SrPb2Cl6 [Pnma] by r2SCAN meta-GGA => shear modulus 12 GPa, Young's modulus 31 GPa
Magnéli phase V5O9 by r2SCAN+U+rVV10 => shear modulus 90 GPa, Young's modulus 235 GPa
ScGeO [P4/nmm] by r2SCAN meta-GGA => shear modulus 51 GPa, Young's modulus 132 GPa
Ag2HgF5 [C2/c] by r2SCAN meta-GGA => shear modulus 12 GPa, Young's modulus 33 GPa
Ni2SbAsO6 [P-1] by r2SCAN+U+rVV10 => shear modulus 74 GPa, Young's modulus 186 GPa
LiSmS2 [I41/amd] by r2SCAN meta-GGA => shear modulus 34 GPa, Young's modulus 85 GPa
Ag2BeGeSe4 [I-42m] by r2SCAN+rVV10 => shear modulus 20 GPa, Young's modulus 53 GPa
Cs3Bi2I6Cl3 [P-3m1] by r2SCAN+rVV10 => shear modulus 8 GPa, Young's modulus 20 GPa
YMgRhIn3 [Pmma] by r2SCAN meta-GGA => shear modulus 39 GPa, Young's modulus 101 GPa
Cu2MnGeSe4 [I-42m] by r2SCAN meta-GGA => shear modulus 24 GPa, Young's modulus 65 GPa
CaF2-type UN2 by r2SCAN+rVV10 => shear modulus 107 GPa, Young's modulus 284 GPa
La2HgSb4 [P-4m2] by r2SCAN+rVV10 => shear modulus 27 GPa, Young's modulus 70 GPa